{"formula": "La-Ni-Cu-Al compound LaNiCuAl2", "sg": "P4/nmm", "case": "(100)-oriented surface, 8.4 Å film", "xc": "rMS-RPBEl", "remark": "doubtful: it includes the strain energy of another functional's geometry", "surface energy γ [J/m^2]": 1.26}
{"formula": "Ni2InSn2", "sg": "Pmmn", "case": "(100) surface, 6.6 Å film", "xc": "DFT (r2SCAN)", "mean nearest-neighbour distance [angstrom]": 2.608, "film thickness (nucleus to nucleus) [angstrom]": 4.902, "shortest interatomic contact [angstrom]": 2.467}
{"formula": "Nb-Cu-Al compound Nb2CuAl3", "sg": "R-3m", "xc": "DFT (r2SCAN)", "a [angstrom]": 5.124, "c lattice constant [angstrom]": 11.91, "volumetric mass density [g/cm^3]": 6.076, "mean nearest-neighbour distance [angstrom]": 2.616, "mean nearest-neighbour (NN) distance of copper for a coordination number of 6 [angstrom]": 2.475}
{"formula": "Fe5Si", "sg": "P-3m1", "case": "(11-20) surface, 7.9 Å film", "xc": "HSE12s", "remark": "doubtful", "work function φ [eV]": 4.58}
{"formula": "tungsten titanium molybdenum telluride W2TiMoTe8", "sg": "P-6m2", "case": "neutral Ti-on-W antisite defect, 36-atom cell, from the pure elements", "xc": "hybrid DFT (HSE06)", "remark": "doubtful: it includes the strain energy of another functional's geometry", "formation energy E_f [eV]": -1.15}
{"formula": "In6NP2As3", "sg": "P1", "case": "neutral P vacancy (site 1 of 2), 24-atom cell, from the pure elements", "xc": "hybrid DFT (HSE06)", "remark": "doubtful: it includes the strain energy of another functional's geometry", "formation energy E_f [eV]": 1.97}
{"formula": "ordered MgAl0.5Ga1.5O4", "sg": "R-3m", "xc": "DFT (LDA)", "mh* (harmonic average over directions) [m_e]": 1.422}
{"formula": "Ba-Au-Ag compound Ba3Au3Ag2", "sg": "Cmcm", "case": "(010)-oriented surface, 11.6 Å film", "xc": "DFT (r2SCAN)", "work function φ [eV]": 2.12}
{"formula": "titanium tungsten oxide TiWO3", "sg": "C2/m", "case": "(100)-oriented surface, 20.8 Å film", "xc": "DFT (r2SCAN)", "surface energy γ [J/m^2]": 1.33}
{"formula": "strontium manganese antimonide SrMnSb2", "sg": "P4/nmm", "case": "(101)-oriented surface, 8.1 Å film", "xc": "DFT (r2SCAN)", "remark": "not the ground state; doubtful", "work function φ [eV]": 3.64}
{"formula": "KRb2At3", "sg": "P-3m1", "case": "neutral Rb monovacancy, 24-atom cell", "xc": "r2SCAN+D3(BJ)", "net magnetic moment of the simulation cell (spin only) [μB]": 0.978, "largest single-site spin moment (m_max) [μB]": 0.129}
{"formula": "ScGeTe", "sg": "P4/nmm", "xc": "AM05", "remark": "doubtful: it includes the strain energy of another functional's geometry", "ΔHf [eV/atom]": -0.85}